1. Pd₆Al₅ in #12, Cu atom occupying a Pd lattice site (13-fold site), on 1 of 18 sublattice sites: HISS density of states within about 0.4 eV of the Fermi level 0.273 states/eV per atom
2. Nb₂FeB₂ in #127, Ru atom occupying a Fe lattice site, on 1 of 6 sublattice sites: PBEsol+DMFT largest lasting moment of a d shell in the paramagnet 1.593 μB, largest instantaneous moment of a d shell 2.170 μB
3. KB₂TaO₆ in #31, neutral B-site vacancy, 40-site supercell, all Δμ = 0 relative to the elemental phases: PBEsol defect formation energy 8.78 eV
4. CaWO4 in C2/c, Ta substituting for Ca, 1 in 4: PBEsol (remark: doubtful: it relaxed to a cell whose proportions differ from the given one's by over 8%) calculated widest gap near the Fermi level 2.547 eV, calculated gap between filled and empty levels 0.000 eV
5. V₂RhPt₃ (110) in #25, slab thickness = 8.7 Å: PBEsol calculated band gap 0.00 eV
6. cuprite (Cu₂O), In atom occupying a Cu lattice site, on 1 of 32 sublattice sites: vdW-DF-cx (remark: doubtful: it includes the strain energy of another functional's geometry) substitution energy 0.00 eV
7. MgBrAt in C2/m, sheet, 2 layers: HSE06+D3 calculated band gap 3.74 eV
8. FeIr7 in I4/mmm, Cu substituting for Fe, 1 in 4: PBEsol lattice constant a 5.383 Å, lattice constant c 7.613 Å, mean distance from the doped site to its 12 nearest neighbours 2.710 Å, change in volume per atom 0.166 %
9. MoPt₂Si₃ in #26, In atom occupying a Si lattice site (next to 1 Mo, 5 Pt and 2 Si), on 1 of 12 sublattice sites: r²SCAN+SOC density of states within about 0.4 eV of the Fermi level 0.202 states/eV per atom
10. Cu₂MoSe₄ in #121, sheet, 1-layer-thick film: r²SCAN+rVV10 electron affinity 4.36 eV
11. BaPtS₆ in #2, neutral S-site vacancy (next to 1 S), 24 atoms per supercell: TASK calculated widest gap near the Fermi level 1.868 eV, calculated gap between filled and empty levels 1.868 eV
12. YZrP₂ in #166, neutral P interstitial, 28-site supercell, all Δμ = 0 relative to the elemental phases: MACE-MPA-0 (machine-learned potential) defect formation energy 3.33 eV
13. KLiCu₂Cl₄ (001) in #23, slab thickness = 12.0 Å: HSE06 electron affinity 2.43 eV
14. CuSn2 in Fm-3m: BEEF-vdW (remark: doubtful: it includes the strain energy of another functional's geometry) energy of formation 0.07 eV/atom
15. Na₆Np₂O₇N in #65, near configuration: MACE-MPA-0+D3(BJ) (machine-learned potential) interaction energy of the pair (negative for attraction) -0.007 eV
16. NiAgAl₂ in #123, Pt atom occupying a Ni lattice site, on 1 of 8 sublattice sites: HSE06 density of states within about 0.4 eV of the Fermi level 0.202 states/eV per atom
17. L12 Fe3Ga in Pm-3m: WC density of states within about 0.4 eV of the Fermi level 0.699 states/eV per atom, spin polarisation near the Fermi level -8.90 %, largest spin moment on one atom 2.242 μB; vs expt.: Fe3Ga (Fm-3m): ordered moment = 1.5 μB (for Fe, 298 K, site A)
18. ZrSeTe, sheet: HSE06 electron affinity 4.87 eV
19. Fe₁₀Si in #12: HSE06 density of states within about 0.4 eV of the Fermi level 0.426 states/eV per atom, spin polarisation near the Fermi level -43.95 %, largest spin moment on one atom 2.970 μB
20. Cr₂MnZnF₈ (100) in #12, slab thickness = 10.2 Å: HISS (remark: not the ground state) ionization energy 4.45 eV
21. HfTa2Nb2C5 in R-3m: r2SCAN density of states within about 0.4 eV of the Fermi level 0.280 states/eV per atom
22. Sc₅AsSe₅ (100) in #12, slab thickness = 17.1 Å: HSE06 work function 3.55 eV
23. Pb₅SnS₄Se₂ in #164: r2SCAN lattice constant a 4.254 Å, lattice constant c 20.85 Å, density 7.324 g/cm³, mean distance to the nearest neighbour 2.997 Å, shortest distance between two atoms 2.937 Å
24. V3WO8 in Immm: PET-OMat-S (machine-learned potential) elastic Debye temperature 571.8 K